First-principles data

We ran r2SCAN+rVV10 on the band of the Si-O stretch of O bonded to Hf and Si (mixed with the antisymmetric Hf-O stretch of O bonded to Hf and Si; the lower in wavenumber of 2 such; one mode per cell) at the reacting site after the step Hf-O-H* + SiCl4 → Hf-O-SiCl3* + HCl (earlier: HfCl4 binds at O-H and loses Cl as HCl, then H2O replaces the grafted group's Cl with OH, releasing HCl (three times)) on α-cristobalite SiO2(101) slab bearing 4.9 single silanols (≡Si-OH) per square nanometer of surface (1.6 nm² cell) (remark: not checked against measurements; the product may have lower forms) and found that its infrared intensity (per cell, field normal to the surface) is 240 km/mol.
When the band of the symmetric Si-Cl stretch of Cl bonded to Si (mixed with the motion of the slab's own bonds; Si-Si stretch of Si bonded to three Cl and Si; one mode per cell) at the reacting site after the step SiHCl3(g) → SiCl3* + H* (at the two atoms of one dimer (bare Si and bare Si)) on clean Si(001)-2×1 (2.4 nm² cell) is calculated with rev-vdW-DF2 (remark: not checked against measurements; the product may have lower forms; less sure, as it couples to atoms that were held), the infrared intensity (per cell, field normal to the surface) is 4.6 km/mol.